Computed values

Task: estimate the r2SCAN+rVV10 result for Ge5SbTe7 (space group Cm).
Answer: formation energy -0.02 eV per atom

Task: estimate the r2SCAN+rVV10 result for Tl2Cu2SnS4 (space group Ibam).
Answer: formation energy -0.41 eV per atom

Q: What does HSE06 with independent particles give for Ba2ErSbO6 (space group Fm-3m) (wavelength: 420)?
A: The absorption coefficient α at λ = 420 nm from the HSE06 band structure is 0 per μm, the electronic contribution to the relative permittivity from HSE06 bands at the independent-particle level is 3.62 and the HSE06 Abbe number is 51.5.

Q: What does perturbation theory (r2SCAN) give for K2GeSe3 (space group P-1)?
A: The high-frequency dielectric constant ε∞ used in the AMSET calculation is 4.2.